| compound | symmetry | case | theory | remark | result |
|---|---|---|---|---|---|
| BaSrTi2O6 (BST50) | #25 | +2.25% [100] uniaxial strain | PBE | doubtful | reciprocal of the direction-averaged inverse hole effective mass 1.194 m₀ |
| GeBi2Sb2S7 | #156 | - | LDA (VWN) | - | reciprocal of the direction-averaged inverse hole effective mass 0.402 m₀ |
| AlPS4 | I-4 | - | r²SCAN | doubtful | reciprocal of the direction-averaged inverse hole effective mass 1.039 m₀ |
| ilmenite sodium bismuthate | #148 | - | PBE+D3 | doubtful | reciprocal of the direction-averaged inverse hole effective mass 4.842 m₀ |
| Mg2GeO4 (magnesium orthogermanate) | #227 | under biaxial strain of +2% in the (110) plane, other dimensions fixed | PBEsol | doubtful | reciprocal of the direction-averaged inverse hole effective mass 0.944 m₀ |
| ordered Sn0.25Ge0.75O2 | #65 | -3% [001] uniaxial strain | PBE | - | reciprocal of the direction-averaged inverse hole effective mass 1.440 m₀; E_strained − E_unstrained 11.23 meV/atom; applied uniaxial stress (σ > 0 for tension) -11.61 GPa |
| Ba2InNbO6 (barium indium niobate) | #123 | (001)-plane biaxial strain: -0.5% | PBE | doubtful: the gap is so narrow that the bands may be inverted | reciprocal of the direction-averaged inverse hole effective mass 0.628 m₀ |
| SnSiO4 | F-43m | - | PBE | doubtful | reciprocal of the direction-averaged inverse hole effective mass 2.497 m₀ |